Calculated properties

Compound	Symmetry	System	Theory	Remark	Result	experiment
Zr₆Hf₂AsP₇	P4/mmm	long dopant–dopant distance	r²SCAN	-	shortest distance between the two As atoms 5.297 Å	-
Li2CdSiO4	Pmn21	B substituting for Si, 1 in 4	PBEsol+D3(BJ)	-	calculated widest gap near the Fermi level 2.361 eV; calculated gap between filled and empty levels 0.047 eV	-
Y₂ScAlN₄ (yttrium scandium aluminum nitride)	I4̄	O_{N} center, 25% O-doped	LDA	doubtful	net spin moment of the cell 0.000 μB; largest spin moment on one atom 0.000 μB	-
Cr₂Mn intermetallic	P3̄m1	-	BLYP	-	density of states within about 0.2 eV of the Fermi level 1.438 states/eV per atom; mean Fermi velocity 3.182 10⁵ m/s	-
orthorhombic PtSi	Pnma	(001) surface, 8.9 Å film	r²SCAN	-	work function 4.9 eV	PtSi (Pnma): work function 5.4 eV (approximate mid-value of reported values)
AsO₂ (arsenic dioxide)	-	Se_{O} center (site 1 of 3) in a sheet, substitution level 1/16	optPBE-vdW	doubtful: it includes the strain energy of another functional's geometry	substitution energy 1.8 eV	-
Mn₂Fe₄PdNi₅ intermetallic	P2/m	Co_{Mn} center, substitution level 1/4	GGA-PBEsol	-	density of states within about 0.4 eV of the Fermi level 0.993 states/eV per atom; spin polarisation near the Fermi level -7.96 %; net spin moment of the cell 37.64 μB; largest spin moment on one atom 2.971 μB	-
Te4O9	R-3	Nb substituting for Te (6-fold site), 1 in 8	r²SCAN	doubtful: it includes the strain energy of another functional's geometry	substitution energy -5.0 eV	-
TaW₅Mo₂ intermetallic	Pbam	-	WC	-	density of states within about 0.4 eV of the Fermi level 0.464 states/eV per atom	-
LaIr₂SnSb (lanthanum iridium tin antimonide)	P4/nmm	(100) surface plane, 4.4 Å thin film	rev-vdW-DF2	-	work function 3.8 eV	-
Bi4Si3O12	I-43d	Sc substituting for Bi, 1 in 8	SevenNet-0 (machine-learned potential)	-	substitution energy -5.0 eV	-
Mn₂Fe₃Ga₃ intermetallic	Pmmm	V_{Fe}× center (site 1 of 3), 32 atoms per supercell, pure elements as reference	r²SCAN	-	defect formation energy 1.4 eV	-
VMo₃S₅Se₃	P3m1	v_{Se}× center (site 2 of 3), cell size N_atoms = 36	rVV10	-	density of states within about 0.4 eV of the Fermi level 0.199 states/eV per atom; spin polarisation near the Fermi level -23.26 %; net spin moment of the cell 2.49 μB; largest spin moment on one atom 0.755 μB	-
Ti2MnPt2PdAl2	P-4m2	neutral Al vacancy, 32-atom cell	GGA-PBEsol	-	mean outward shift of the defect site's first shell of neighbours -0.039 Å; largest shift of a host atom 0.164 Å	-
Ca₄Ag₃AuPb₈ intermetallic	I4̄2m	-	HSE	doubtful: it includes the strain energy of another functional's geometry	energy of mixing from CaAgPb2 and CaAuPb2 in the P4/nmm structure -1.403 meV/atom	-
BaMg₁₁Zn intermetallic	C2/m	V_{Ba}× center, 52 atoms per supercell, pure elements as reference	GGA-PBEsol	-	defect formation energy 2.7 eV	-
K2CdGeSe4	I-4	(100) surface, 7.5 Å film	GGA-PBEsol	-	electron affinity 3.8 eV	-
HfRhPdSn intermetallic	F4̄3m	(110) surface plane, 9.2 Å thin film	r²SCAN	-	mean distance to the nearest neighbour 2.699 Å; distance between the film's outermost nuclei 7.115 Å; shortest distance between two atoms 2.630 Å	-
SnGe₇ (tin germanide)	C2/m	Geᵢ× center, 32-atom supercell, Ge-rich conditions	HSE	doubtful: it includes the strain energy of another functional's geometry	defect formation energy 3.6 eV	-
MnSe	P63mc	(10-10) surface, 14.3 Å film	PBEsol+DMFT	not the ground state	largest lasting moment of a d shell in the paramagnet 4.832 μB; largest instantaneous moment of a d shell 4.850 μB	-
TiCo₂NiSi₂ (titanium cobalt nickel silicide)	Pmn2₁	(100) surface plane, 7.2 Å thin film	MACE-MPA-0 (machine-learned potential)	-	surface energy 2.4 J/m2	-
Sc₆Ag₅Sn intermetallic	Immm	(001) surface plane, 21.7 Å thin film	HSE	-	calculated band gap 0.0 eV	-
Ni₇Cu₂ intermetallic	P3̄1m	Ni_{Cu}× center, cell size N_atoms = 27	r²SCAN	-	mean outward shift of the defect site's first shell of neighbours -0.010 Å; largest shift of a host atom 0.017 Å	-
RhCu₄Al₅ intermetallic	-	(110) slab, ≈9-Å-thick layer, film plane {310} in the underlying cubic frame	HSEsol	-	calculated band gap 0.0 eV	-